{"compound": "CsBr2", "space_group": "I4/mmm", "system": "(110) surface, 13.8 Å film", "method": "DFT-LDA", "calculated smallest direct gap [eV]": 2.308}